{"compound": "pristine TiN(100) after an uptake of 5.6 F atoms nm⁻²", "system": "recoil ejection of TiF from the surface, 8.993 eV of recoil energy imparted along the outward normal to the entire TiF moiety, attached via 5 Ti–N bonds with its Ti lying 1.79 Å beneath the topmost atom, 0.71 nm² simulation cell, 0 K, single run", "method": "r2SCAN molecular dynamics", "magnetic moment within the TiF's atomic spheres (at 120.88 fs) [μB]": 1.85}